Computed values

Crystal	Symmetry	Method	Bulk elastic modulus [GPa]
cubic La2MgAl	Fm-3m, #225	r²SCAN	42